Calculations on Li<sub>3</sub>WO<sub>4</sub>(OH) [P1, triclinic] with r2SCAN yield a magnetic moment of 0.0 Bohr magnetons per atom.
With r2SCAN, we obtain for Mn3FeNiSi5 [P212121] a crystal density of 6.11 g/cm³, a decomposition energy (negative if stable) of 40 meV/atom, an atomization energy per atom of 4.57 eV atom⁻¹ and an electronic density of states at the Fermi level N(E<sub>F</sub>) of 0.35 per eV per atom.
Calculations on Pb<sub>2</sub>InGaTe<sub>5</sub> [P2<sub>1</sub>/c, monoclinic] with r²SCAN+rVV10 yield a crystal density of 6.37 g/cm³, a decomposition energy (negative if stable) of 55 meV/atom and an atomization energy per atom of 3.10 eV atom⁻¹.
Calculations on CaYNiF<sub>7</sub> [Pmn2<sub>1</sub>, orthorhombic] with r²SCAN+U yield a cell volume per atom of 13 A^3/atom.
Calculations on Sr<sub>2</sub>La<sub>4</sub>Al<sub>3</sub>Ti<sub>2</sub>WO<sub>18</sub> [P-1, triclinic] with HSE06 yield a calculated bandgap energy of 1.1 eV.
With r²SCAN+rVV10, we obtain for LiAl(SO<sub>3</sub>)<sub>2</sub>·10H<sub>2</sub>O [P1, triclinic] a decomposition energy (negative if stable) of 53 meV/atom.
Calculations on Ag4Cu5O10 [P-1] with r2SCAN yield a crystal density of 6.48 g/cm³, a decomposition energy (negative if stable) of 43 meV/atom, an atomization energy per atom of 3.59 eV atom⁻¹ and an electronic density of states at the Fermi level N(E<sub>F</sub>) of 0.32 per eV per atom.
With r²SCAN+rVV10, we obtain for La<sub>2</sub>GeS [R-3m, rhombohedral] a cell volume per atom of 28 A^3/atom.
Calculations on Th2Zn17-type Y<sub>2</sub>Fe<sub>17</sub>N<sub>3</sub> with r2SCAN yield a ΔE<sub>f</sub> of -0.3 eV atom⁻¹.
With r2SCAN, we obtain for NdCoGe [P4/nmm] a shear elastic modulus of 45 GPa and a modulus of elasticity in tension of 112 GPa.
Calculations on Fe<sub>2</sub>OCl<sub>4</sub> [P2<sub>1</sub>/m, monoclinic] with r²SCAN+U+rVV10 yield a magnetic moment of 0.0 Bohr magnetons per atom.
With r²SCAN+rVV10, we obtain for Cu2SiO3(SeO3) [P-1] a calculated smallest direct gap of 0.88 eV.
With r²SCAN+U, we obtain for MnO [P6<sub>3</sub>/mmc, hexagonal] a crystal density of 5.37 g/cm³ and a decomposition energy (negative if stable) of 23 meV/atom. Experimentally, MnO (manganosite, cubic, Fm-3m) has a density of 5.364 g/cm³ (specific gravity).
Calculations on ZrNiP [P-6m2, hexagonal] with r²SCAN+rVV10 yield a calculated bandgap energy of 0.0 eV.
With r²SCAN+U, we obtain for MnFe<sub>2</sub>O<sub>4</sub> [Cmcm, orthorhombic] a crystal density of 5.42 g/cm³ and a decomposition energy (negative if stable) of 83 meV/atom. When MnFe2O4 (spinel, Fd-3m) is measured, the density is 5.03 g/cm³.
Calculations on MgTaSbO<sub>6</sub> [P-42<sub>1</sub>m, tetragonal] with r²SCAN+rVV10 yield a crystal density of 6.93 g/cm³ and an atomization energy per atom of 5.92 eV atom⁻¹.
Calculations on V<sub>2</sub>O<sub>3</sub> [Fddd, orthorhombic] with r2SCAN yield a shear elastic modulus of 97 GPa and a modulus of elasticity in tension of 238 GPa. Measurements on V2O3 (α-Al2O3 type (trigonal), R-3c) find a shear modulus of 81.2 GPa (single crystal, 298 K, Hill average, ultrasonic pulse).
Calculations on TiIr<sub>2</sub>O<sub>7</sub> [P2<sub>1</sub>/c, monoclinic] with r²SCAN+rVV10 yield a largest atomic magnetic moment of 0.22 μ_B, a magnetic polarization J of 0.00 T, a magnitude of the spin polarization at the Fermi level of 0.00 % and an energy of the lowest non-ferromagnetic order relative to the ferromagnetic state of -12 meV per magnetic atom.
Calculations on rhombohedral LaCuO<sub>3</sub> with r²SCAN+U yield a maximum altermagnetic spin splitting of 0.19 eV, an average AM spin splitting of 0.034 eV and an energy of the lowest non-altermagnetic order relative to the lowest altermagnetic order of 130.0 meV per magnetic atom.
With r²SCAN+rVV10, we obtain for MgPNS2 [P42/mcm] a cell volume per atom of 20 A^3/atom.
Calculations on BaCaBe<sub>4</sub>P<sub>4</sub> [Cmmm, orthorhombic] with r2SCAN yield a shear elastic modulus of 41 GPa and a modulus of elasticity in tension of 104 GPa.
With r²SCAN+rVV10, we obtain for Al<sub>2</sub>Si<sub>2</sub>O<sub>5</sub>(OH)<sub>4</sub> [Cc, monoclinic] a shear elastic modulus of 26 GPa and a modulus of elasticity in tension of 68 GPa. In experiments on Al2Si2O5(OH)4 (kaolinite, P1), the shear modulus is 19.7 GPa and the Young's modulus is 51.97 GPa.
Calculations on Mn<sub>2</sub>Co<sub>3</sub>Ir [P3m1, trigonal] with r2SCAN yield a largest atomic magnetic moment of 3.55 μ_B, a magnetic polarization J of 2.12 T, a magnitude of the spin polarization at the Fermi level of 30 % and an energy of the lowest non-ferromagnetic order relative to the ferromagnetic state of 20 meV per magnetic atom.
Calculations on AlMoO<sub>3</sub>(PO<sub>4</sub>) [P2<sub>1</sub>/c, monoclinic] with r²SCAN+rVV10 yield a cell volume per atom of 14 A^3/atom.